LAK on r2SCAN geometries run on amorphous oxide of Ga and Zn in the atomic ratio 1:2, without defects (remark: such values missed their lab check; a learned potential made the glass) finished: average magnitude of the ¹⁷O quadrupole coupling constant C_Q (mean of 7 melt-quenched structures) = 3.44 MHz, mean ¹⁷O QCC magnitude (C_Q, lowest of 7 quenched configurations) = 3.37 MHz, average magnitude of the ¹⁷O quadrupole coupling constant C_Q, highest of 7 melt-quenched structures = 3.63 MHz, 1σ spread of the average magnitude of the ¹⁷O nuclear quadrupole coupling constant (C_Q) over 7 quenched structures = 0.09 MHz, mean magnitude of the ⁶⁷Zn nuclear quadrupole coupling constant C_Q, averaged over 7 quenched samples = 23.6 MHz, minimum mean magnitude of the ⁶⁷Zn nuclear quadrupole coupling constant C_Q over 7 quenched samples = 21.9 MHz
HSE06 on r2SCAN geometries run on amorphous oxide of In and Ga in the atomic ratio 3:1, without defects (remark: such values missed their lab check; a learned potential made the glass) finished: average magnitude of the ¹⁷O quadrupole coupling constant C_Q (mean of 8 melt-quenched structures) = 3.62 MHz, mean ¹⁷O QCC magnitude (C_Q, lowest of 8 quenched configurations) = 3.27 MHz, average magnitude of the ¹⁷O quadrupole coupling constant C_Q, highest of 8 melt-quenched structures = 3.85 MHz, 1σ spread of the average magnitude of the ¹⁷O nuclear quadrupole coupling constant (C_Q) over 8 quenched structures = 0.19 MHz, mean size of the quadrupole coupling C_Q of ⁷¹Ga, mean over 8 quenched samples = 16.8 MHz, gallium-71 mean absolute C_Q (min of 8 quenched samples) = 15.0 MHz
r²SCAN run on amorphous phase of In-Ga-Zn-O with 5:1:6 cation stoichiometry, 90 O atoms, pristine structure from quench run 5 (remark: such values missed their lab check; a learned potential made the glass) finished: ¹⁷O C_Q magnitude averaged over all sites = 3.06 MHz, average magnitude of C_Q(¹⁷O) for the 24 O atoms bonded to 3 metals = 4.44 MHz, average magnitude of C_Q(¹⁷O) for the 66 O atoms bonded to 4 metals = 2.55 MHz
HSE06 on r2SCAN geometries run on amorphous In-Ga-Zn oxide (In:Ga:Zn = 2:1:3), 90 O atoms, defect-free, quenched sample 4 (remark: such values missed their lab check; a learned potential made the glass) finished: ¹⁷O C_Q magnitude averaged over all sites = 3.28 MHz, average magnitude of C_Q(¹⁷O) for the 28 O atoms bonded to 3 metals = 4.64 MHz, average magnitude of C_Q(¹⁷O) for the 59 O atoms bonded to 4 metals = 2.70 MHz, average magnitude of C_Q(¹⁷O) for the 3 O atoms bonded to 5 metals = 2.12 MHz
HSE06 on r2SCAN geometries run on amorphous oxide of In and Ga in the atomic ratio 1:5, 108 O atoms, pristine structure from quench run 3 (remark: such values missed their lab check; a learned potential made the glass) finished: ¹⁷O C_Q magnitude averaged over all sites = 5.36 MHz, average magnitude of C_Q(¹⁷O) for the 3 O atoms bonded to 2 metals = 5.83 MHz, average magnitude of C_Q(¹⁷O) for the 97 O atoms bonded to 3 metals = 5.53 MHz, average magnitude of C_Q(¹⁷O) for the 8 O atoms bonded to 4 metals = 3.14 MHz
r²SCAN run on amorphous oxide of In and Ga in the atomic ratio 2:1, 108 O atoms, pristine structure from quench run 6 (remark: such values missed their lab check; a learned potential made the glass) finished: ¹⁷O C_Q magnitude averaged over all sites = 3.79 MHz, average magnitude of C_Q(¹⁷O) for the 58 O atoms bonded to 3 metals = 4.87 MHz, average magnitude of C_Q(¹⁷O) for the 50 O atoms bonded to 4 metals = 2.55 MHz